Calculated properties

Within r²SCAN ΔSCF on HSE06 geometries, an O atom (bonded to 1 H at 0.96 Å, 1 Al at 1.88 Å and 1 Ga at 1.97 Å; bonded to the added H; 0.4 Å into the amorphous Al2O3 from the interface) at an O vacancy with added 2 H (charge +2; 0.9 Å into the amorphous InGa3Zn2O8 from the interface) in a stack of amorphous InGa3Zn2O8 with an amorphous Al2O3 overlayer (remark: atoms' shifts narrowly missed their lab check; one small model of the interface; includes a wider rearrangement of the stack; includes this model's interface dipole) is found to have an oxygen 1s binding energy minus its average over the interior of the amorphous InGa3Zn2O8 lacking the defect of 0.93 eV. the gas-phase dissociative ionization e⁻ + InHI → InI⁺ + H + 2 e⁻ was studied in ωB97M-V//ωB97X-D3(BJ) (remark: not checked against measurements), where its thermochemical threshold E_th(0 K) equals 9.66 eV. the reaction BHOC(CH3)(CHC(CH3)(O))* → acac* + BH* on Ru(0001) (acac: acetylacetonate) was studied in RPBE//rev-vdW-DF2, where its reaction barrier measured from the adsorbed reactant equals 1.43 eV. Within rev-vdW-DF2, RhZn13 [C2/m, no. 12] is found to have a minimum Rh-Zn distance of 2.577 angstrom and a d_min(Zn-Zn) of 2.503 angstrom. single Pd atom on freestanding 1H-NbS2 monolayer with an S divacancy formed by removing the top and bottom S atoms of one column was studied in rev-vdW-DF2 (remark: not checked against measurements), where its E_b for penetration through the sheet, from the landing site equals 1.36 eV. the Al(C2H5)Cl* fragmentation step giving AlCl* + C2H5* on a NiAl(110) slab with an Al/Ni mixed termination was studied in harmonic transition-state theory on RPBE//rev-vdW-DF2, where its base-10 logarithm of the forward reaction rate constant in s⁻¹ at 200 °C equals 3.2, its base-10 logarithm of the forward reaction rate constant in s⁻¹ at 300 °C equals 4.8, its base-10 logarithm of the forward reaction rate constant in s⁻¹ at 400 °C equals 5.9 and its base-10 logarithm of the per-site reverse rate constant in s⁻¹ at 300 °C and unit coverages equals 9.2. Within ωB97M-V//ωB97X-D3(BJ), the dissociative attachment process e + CoBr3 → Br + CoBr2⁻ in the gas phase (remark: not checked against measurements; unsure, as CCSD(T) disagrees) is found to have a thermochemical threshold E_th(0 K) of -1.65 eV. Within HSE06 on r²SCAN geometries, an In atom (bonded to 6 O; to 5 O without the defect; 3.90 Å from the defect) at an O vacancy holding two H (charge 0; as two H on metals; the missing O was bonded to 2 In, 1 Ga and 1 Zn; nearest metals Zn at 1.9 Å, In at 2.2 Å, Ga at 2.3 Å, In at 2.6 Å and Zn at 3.1 Å) in amorphous In-Ga-Zn oxide (In:Ga:Zn = 2:1:2) (remark: such values missed their lab check, which had only other elements; a learned potential made the glass; includes a lasting rearrangement of the glass) is found to have a nuclear quadrupole interaction constant C_Q(¹¹⁵In) of 211 MHz. Within PBEsol, Al randomly substituted for Ir in iridium (Ir) [Fm-3m, no. 225] (N_defects/N_sites = 5.8/100) is found to have a minimum Al–Al nearest-neighbor distance of 2.80 angstrom, a closest Al···Ir contact of 2.62 angstrom and a minimum Ir–Ir nearest-neighbor distance of 2.66 angstrom. gaseous ZrCl2(NEtMe) (name: dichloro(ethylmethylamido)zirconium) was studied in ωB97M-V without VV10//ωB97X-D3(BJ) (remark: not checked against measurements), where its electronic contribution to the mean static polarizability equals 18.2 Å³. Within r²SCAN+rVV10, PH3 adsorbed on fluorinated rutile SnO2(110), with 4.7 terminal F and 4.7 bridging F per nm² (coverage 0.78 per nm², intact) (remark: at best metastable, as a reacted form is lower in r2SCAN+rVV10) is found to have a net QTAIM charge of the adsorbate of 0.21 e and an adsorbate-induced shift of the vacuum level of -0.73 eV. Within PBEsol on r²SCAN geometries, the point defect Mg_{Al} in copper dialuminide (CuAl2) [I4/mcm, no. 140] (chemical potentials bounded by the elemental phases or spontaneous vacancy formation, competing compounds not considered) (remark: not checked against measurements) is found to have a dissolution energy of Mg from bulk Mg (Cu-rich) of -0.05 eV and a dissolution energy of Mg from bulk Mg (Al-rich) of 0.21 eV.